{"formula": "cubic SrTiO3", "sg": "Pm-3m, no. 221", "case": "(1 0 0) face, cubic perovskite structure, 15.6 Å slab, relaxed in the 1×1 cell, cut between atomic planes 1.95 Å apart, with Sr and O outermost on one side and Ti and O on the other", "xc": "r2SCAN meta-GGA", "remark": "in r2SCAN the structure is unstable, or nearly so, even before it's strained; may depend on the slab's thickness; on a k-mesh that may miss the band edges", "calculated slab band gap including surface states [eV]": 1.13}
{"formula": "AlN(10-10) with one OH on each top Al and one H on each top N", "case": "recoil ejection of NH from the surface, entire NH fragment knocked perpendicularly away from the surface, initially held by 3 N–Al bonds with its N atom 2.25 Å lower than the highest atom, lateral cell area 0.93 nm², 0 K", "xc": "r2SCAN meta-GGA", "remark": "on a coarse k-mesh that may miss the band edges", "calculated band-gap energy of the slab before the impulse is applied [eV]": 5.14}
{"formula": "initially bare β-Si3N4(10-10), then modified (2 N replaced by 3 O: 3.0 per nm²)", "case": "recoil ejection of SiO3 from the surface, kick along the outward normal to the group SiO3 as a whole with ligands that it shared with its neighbours, which has 1 Si-N and 3 O-Si bonds to the surface and whose Si lies 1.04 Å below the highest atom, 1.32 nm² cell at 0 K", "xc": "r2SCAN meta-GGA", "remark": "on a coarse k-mesh that may miss the band edges", "calculated band-gap energy of the slab before the impulse is applied [eV]": 3.65}
{"formula": "tetragonal SnO2", "sg": "P4_2/mnm, no. 136", "case": "(1 0 0) face, tetragonal rutile structure, 19.0 Å slab cleaved where the atomic layers lie 0.53 Å apart, both surfaces ending in O atoms, optimized (1×1) geometry", "xc": "r2SCAN meta-GGA", "remark": "on a k-mesh that may miss the band edges", "calculated slab band gap including surface states [eV]": 1.98}